When Zr2Ni3Ga (space group P63/mmc) is calculated with r2SCAN, the shortest Ni–Ni bond length is 2.46 angstrom, the Ni–Ga nearest-neighbor distance is 2.47 angstrom and the Zr–Ni nearest-neighbor distance is 2.80 angstrom.
When Ra(OH)Br·2H2O (space group P4/nmm) is calculated with r2SCAN+rVV10, the basal-plane hole effective mass is 4.7 mₑ and the mh* along c is 33 mₑ.